First-principles data

Task: estimate the DFT (PBEsol) result for tetragonal Au2InPd2Sb (space group P-4m2).
Answer: lowest zone-center optical phonon frequency (negative if imaginary) 58.13 cm-1

Task: estimate the LAK result for monoclinic CuAgHgSnSe2Te2 (space group C2) (remark: doubtful: it includes the strain energy of another functional's geometry).
Answer: alloy formation enthalpy from the Fmm2 parent compounds Ag2HgSnSe2Te2 and Cu2HgSnSe2Te2 -2.298 meV atom⁻¹

Q: What does SCAN give for orthorhombic ZrGe (space group Cmcm) (under biaxial strain of -3% in the (001) plane)?
A: The near-Fermi-level density of states (DOS, window half-width ≈ 0.2 eV) is 0.299 states/eV per atom, the average band velocity magnitude at EF is 4.650 10⁵ m/s, the strain energy Es is 25.90 meV atom⁻¹ and the average of the two in-plane principal stresses (tension taken as positive) is -7.560 GPa.

Q: What does DFT (PBEsol) give for rhombohedral Sc2Co3Ga (space group R-3m) (uniaxially strained by -1% along [1-100])?
A: The near-Fermi-level density of states (DOS, window half-width ≈ 0.2 eV) is 1.250 states/eV per atom, the strain energy Es is 0.891 meV atom⁻¹ and the uniaxial tensile stress (negative in compression) is -2.007 GPa.